DFT results

cubic CdNi₄Sc (F4̄3m, #216)
functional: HSE06 hybrid DFT
lowest zone-center optical phonon frequency (negative if imaginary): 132.4 1/cm

trigonal Pb₂SSe₂Sn (P3̄m1, #164), biaxial ε∥ = +2%, (101̄0) plane
functional: BEEF-vdW
lowest zone-center optical phonon frequency (negative if imaginary): -56.18 1/cm